{"compound": "freestanding (001)-oriented antipolar Pbca HfO₂ thin film with a thickness of 6 cation layers", "system": "bare slab with 2 Y replacing Hf in the second cation layer and 1 oxygen vacancy per 52 Å² in-plane cell, indices in the 10.0 × 5.2 × 5.0 Å basis", "method": "one-shot HSE06 on r2SCAN+rVV10 orbitals and geometries", "remark": "the same calculation in r2SCAN+rVV10 missed its lab check; includes a lasting rearrangement of the host; includes a move of the O vacancy to the surface; includes a rearrangement of a face with the dopants in the middle", "ΔE_seg of Y from the middle of the slab (favorable if < 0) [eV per Y]": -0.380}